* platinum (Pt) (space group Fm3̄m), atomic hydrogen adsorbed on the (111) surface, H at the A-type step, bound to 1 step-edge Pt, unreconstructed vicinal (557) surface, terrace width 13.6 Å, one H per 8.3 Å of step length: DFT (PBEsol) (remark: not checked against measurements; on a coarse k-mesh; may be a saddle) E − E(most stable step site) 0.19 eV
* molybdenum (Mo) (space group Im3̄m), atomic nitrogen adsorbed on the (110) surface, unreconstructed, with the step along [1-11], on the vicinal (5 4 -1) surface with terraces 11.5 Å wide, one N per 8.1 Å of step, with N at the step, bonded to 1 Mo of the terrace, 2 Mo of the step's foot and 1 Mo of the step's edge: DFT (PBEsol) (remark: not checked against measurements; on a coarse k-mesh; may be a saddle) E − E(most stable step site) 0.19 eV
* copper (Cu) (space group Fm3̄m), atomic sulfur adsorbed on the (111) surface, unreconstructed vicinal (557), A-type steps, 12.4 Å terraces, one S per 7.6 Å of step, S in an hcp site at the step, bound to 2 edge and 1 terrace Cu atoms: DFT (PBEsol) (remark: not checked against measurements; on a coarse k-mesh; may be a saddle) E − E(most stable step site) 0.32 eV
* ruthenium (Ru) (space group P6₃/mmc), atomic hydrogen adsorbed on the (0001) surface, unreconstructed, with the A step (close-packed, with a square microfacet), on the vicinal (01-19) surface with terraces 10.5 Å wide on average, between A and B steps in turn, one H per 8.1 Å of step, with H at the step, in an hcp hollow, bonded to 2 Ru of the step's foot and 1 Ru of the terrace: DFT (PBEsol) (remark: not checked against measurements; on a coarse k-mesh; may be a saddle) E − E(most stable step site) 0.11 eV
* silver (Ag) (space group Fm3̄m), atomic sulfur adsorbed on the (111) surface, unreconstructed (557) slab with close-packed, square-faceted steps and 14.1 Å terraces, 1 S per 8.6 Å of step length, occupying a 3-fold fcc hollow at the step with 1 step-edge and 2 terrace Ag neighbors: DFT (PBEsol) (remark: not checked against measurements; on a coarse k-mesh; may be a saddle) E − E(most stable step site) 0.34 eV